First-principles data

The neutral V_Cu defect (site 2 of 2) in Ca1 Cu6 Mg6 (No. 12) (26-atom supercell) was studied in HSE06, where its density of states within about 0.4 eV of the Fermi energy equals 0.351 states/eV per atom.